Computed values

PtCl(OH)2(H2O)⁻ (aq), square planar, S = 0 by B3LYP-D4/C-PCM with 12 explicit outer waters → mean bond length from Pt to Cl 2.360 Å, mean bond length from Pt to hydroxide 2.021 Å, mean bond length from Pt to water 2.091 Å, number of hydrogen bonds donated to the outer waters 3, number of hydrogen bonds accepted from the outer waters 7